Simulation summary

We ran HSE06+D3(BJ)-ATM on Sn5GeN8 [Pm] (remark: doubtful: it includes the strain energy of another functional's geometry) and found that its formation energy referenced to the P63/m phases of Ge₃N₄ and Sn₃N₄ is 34.03 meV atom⁻¹.